Simulation summary

r2SCAN meta-GGA gives CuPdSn8 (No. 21) an average distance from Pd to its 8 nearest neighbors of 2.810 Å.